zinc-blende GaP (space group F$\bar{4}$3m), vacancy–zinc complex (V$_{\mathrm{P}}$–Zn$_{\mathrm{Ga}}$), charge 0, atom: P with 1 Zn at 2.29 Å and 3 Ga at 2.34 to 2.36 Å, 2.3 Å from the defect / r2SCAN ΔSCF (remark: such values missed their lab check, which had only other elements; one k-point can split like atoms by about 0.3 eV) / ΔBE(P 2p) vs. defect-free bulk -0.26 eV / P 2p BE shift due to initial-state effects, relative to the perfect lattice -0.29 eV / final-state contribution to the P 2p core-level shift relative to the perfect crystal 0.03 eV
overlayer of Al$_{2}$O$_{3}$ on (001)-oriented InP terminated by indium atoms, P atom (bonded to 1 P at 2.16 Å and 3 In at 2.48 to 2.70 Å; bonded to the added P; 2.4 Å into the InP from the interface) at P on In's site (charge +2; 0.4 Å into the InP from the interface) in a stack / r2SCAN ΔSCF on HSE06 geometries (remark: atoms' shifts narrowly missed their lab check; one small model of the interface; includes a wider rearrangement of the stack; atoms move off their sites) / P 2p binding energy shift referenced to the average in the interior of defect-free InP 1.18 eV
zinc-blende InP, silicon–nitrogen complex (Si$_{\mathrm{In}}$–N$_{\mathrm{P}}$), charge +1, atom: P with 1 Si at 2.34 Å and 3 In at 2.61 to 2.66 Å, 2.3 Å from the defect / r2SCAN ΔSCF (remark: such values missed their lab check, which had only other elements; one k-point can split like atoms by about 0.3 eV) / ΔBE(P 2p) vs. defect-free bulk 0.58 eV / P 2p BE shift due to initial-state effects, relative to the perfect lattice 0.58 eV / final-state contribution to the P 2p core-level shift relative to the perfect crystal 0.00 eV
hafnon (HfSiO$_{4}$), hydrogen–phosphorus complex (H$_{\mathrm{i}}$–P$_{\mathrm{Si}}$), charge -2, atom: P with 3 O at 1.57 to 1.60 Å and 1 Si at 2.30 Å, part of the defect / HSE06 ΔSCF on r2SCAN geometries (remark: such values missed their lab check, which had only other elements) / ΔE$_{B}$(P 2p) relative to P_Si (q = +1) -3.04 eV